We ran DFT (r2SCAN) on AlF (space group R-3) and found that its net magnetization is 0.0 μB per atom.
When ScMgNi5 (space group R3m) is calculated with DFT (r2SCAN) (remark: the magnetic order is undecided), the net magnetization is 0.1 μB per atom.
We ran DFT (r2SCAN) on Ba2Y2S5 (space group C2/m) and found that its mean atomic volume is 29 A^3/atom.
We ran DFT (r2SCAN) on Mn3Ru3GaGe (space group P-6m2) and found that its mean atomic volume is 14 A^3/atom.